First-principles data

formula	space group	theory	formation energy [eV/atom]
Ta₂Rh₅Ge	Pbam	r2SCAN	-0.62
Sr₂Au₉Bi	R3̄m	r2SCAN	-0.38
Rb3La2PmSe6	C2/m	r2SCAN+rVV10	-2.07
ScPt₂In	Cmcm	r2SCAN	-0.99
Rb4La3AcSe8	R-3m	r2SCAN+rVV10	-2.09
K4CdNp3O12	Im-3m	r2SCAN	-2.69
K₃AgF₆	P2₁/c	r2SCAN	-2.34
YCuSnTeSe₂	Cmcm	r2SCAN+rVV10	-0.97
Ba4Gd2Cd3S10	Cmc21	r2SCAN+rVV10	-1.94
TiFeIrGa	F4̄3m	r2SCAN	-0.60
EuAcMg₂	P4/mmm	r2SCAN	-0.10
C12H6O4S2	P21/c	r2SCAN+rVV10	-0.08
AgMnF₅	C2/c	r2SCAN+U	-2.18
Cu₅Au₆Ge	Cmmm	r2SCAN	0.01
K3InNp2S6	C2/m	r2SCAN+rVV10	-1.65
La₈RuAg₂N	P1̄	r2SCAN	-0.39
Zr₆NiSb₂	P6̄2m	r2SCAN	-0.65
Mg3PtCu2	P-3m1	r2SCAN	-0.37
BaZn2H6	C2/m	r2SCAN	-0.26
GdFeSi	P4/nmm	r2SCAN	-0.52
RaSr₂In₆O₁₂	P6̄	r2SCAN	-2.18
NbNi6Cu5	P2/m	r2SCAN	-0.01
Ce₃Mg₂Pt₃Ga	Amm2	r2SCAN	-0.97
Ca₃Zn₆Ga₅	Pmmn	r2SCAN	-0.38
Ba6BiSb2As	P21/c	r2SCAN+rVV10	-1.21
La₄CuZn₃	P4/mmm	r2SCAN	-0.27
TmMo₂SbO₉	C2/c	r2SCAN	-2.40
ScPtGaSi	C2/m	r2SCAN	-0.93
ThPt₂Ge₂	P4/nmm	r2SCAN	-0.99
CuMg30ZnO32	P4/mmm	r2SCAN	-2.85
Ca2Rh3GaSi4	P-4m2	r2SCAN	-0.77
Rb3Sc2NpTe6	C2/m	r2SCAN+rVV10	-1.45